Computed values

| Crystal | Method | Remark | Lowest single-hop barrier, standard deviation over sites (q = -1, H moves among the metals) [eV] |
|---|---|---|---|
| interstitial H in amorphous InGaZnO4 of low density (4.75 g/cm³) | DD-PBE0 | a learned potential made the glass; not checked against measurements; in r2SCAN it would probably ionise first at some sites | 0.36 |